Relaxed structures from a DFT study of the gas-phase protolysis Al(CH3)(OH)2 + H2O → Al(OH)3 + CH4

They can include metastable forms and fragments. Learned potentials proposed many of the starting structures.

The reactants' complex (1 Al, 1 C, 7 H and 3 O atoms, singlet), relaxed in ωB97X-D3(BJ):
12
pbc="F F F"
Al 0.161 -0.042 0.294
C -1.615 -0.517 -0.359
H -1.566 -1.18 -1.24
H -2.201 -1.051 0.41
H -2.201 0.372 -0.647
O 0.338 1.315 1.362
H -0.358 1.627 1.94
O 1.388 -1.268 0.39
H 1.214 -2.188 0.592
O 1.268 0.898 -1.066
H 1.517 1.707 -0.587
H 2.056 0.327 -1.089
